Computed values

When randomly placed Al atoms on Y sites in YAl (Cmcm) (6.2 per 100 lattice sites, or 12% of the Y sites) is calculated with LDA on PBEsol geometries (remark: even the perfect host changes shape in PBEsol, so it may not keep this structure; the lattice partly rebuilt itself on relaxing; a cell changed shape, which a film might not allow), the density of states at the Fermi level is 0.88 states/(eV atom).